{"compound": "NiSi3", "space_group": "R-3m", "method": "r2SCAN meta-GGA", "mean formation energy of a set of vacancies [eV]": 1.66}
{"compound": "Zr4Fe7Si", "space_group": "R-3m", "method": "r2SCAN meta-GGA", "mean formation energy of a set of vacancies [eV]": 2.71}
{"compound": "Co3NiSi8", "space_group": "I4/mmm", "method": "r2SCAN meta-GGA", "mean formation energy of a set of vacancies [eV]": 1.96}
{"compound": "Au3InSn", "space_group": "Pmmn", "method": "r2SCAN meta-GGA", "mean formation energy of a set of vacancies [eV]": 0.45}
{"compound": "Nb2CuZn2Al", "space_group": "Cmcm", "method": "r2SCAN meta-GGA", "mean formation energy of a set of vacancies [eV]": 2.37}
{"compound": "Sc2HfFe5Co", "space_group": "P-3m1", "method": "r2SCAN meta-GGA", "mean formation energy of a set of vacancies [eV]": 2.89}
{"compound": "Zr4Mn3Fe2Ni2Ru", "space_group": "Amm2", "method": "r2SCAN meta-GGA", "mean formation energy of a set of vacancies [eV]": 2.36}
{"compound": "Y5ZrAl3Si6", "space_group": "Cmmm", "method": "r2SCAN meta-GGA", "mean formation energy of a set of vacancies [eV]": 1.19}
{"compound": "PaGe", "space_group": "P63/mmc", "method": "r2SCAN meta-GGA", "mean formation energy of a set of vacancies [eV]": 2.67}
{"compound": "Sr3CuZn2Si3", "space_group": "Cmcm", "method": "DFT-LDA", "mean formation energy of a set of vacancies [eV]": 1.99}
{"compound": "Fe4GaAl5", "space_group": "Pmmm", "method": "r2SCAN meta-GGA", "mean formation energy of a set of vacancies [eV]": 0.34}
{"compound": "Sr2Zn3In5", "space_group": "Ibam", "method": "r2SCAN meta-GGA", "mean formation energy of a set of vacancies [eV]": 1.02}
{"compound": "cubic iron germanide", "method": "r2SCAN meta-GGA", "mean formation energy of a set of vacancies [eV]": 0.69}
{"compound": "ScHf3Al8", "space_group": "R3m", "method": "r2SCAN meta-GGA", "mean formation energy of a set of vacancies [eV]": 1.54}
{"compound": "SrDy3Si4", "space_group": "P21/m", "method": "r2SCAN meta-GGA", "mean formation energy of a set of vacancies [eV]": 1.73}
{"compound": "Zr8RuRh3Cu4Sn8", "space_group": "P-4", "method": "r2SCAN meta-GGA", "mean formation energy of a set of vacancies [eV]": 2.49}
{"compound": "LuPtAl", "space_group": "Pnma", "method": "r2SCAN meta-GGA", "mean formation energy of a set of vacancies [eV]": 1.91}